crystal	space group	method	remark	energy of mixing from Fr3HF2 and Fr3HBr2 in the P-3m1 structure [meV/atom]
Fr6H2BrF3	Cm	PET-MAD-S 1.6 (machine-learned potential)	doubtful: the cell and its end members may not have kept one structure	20.23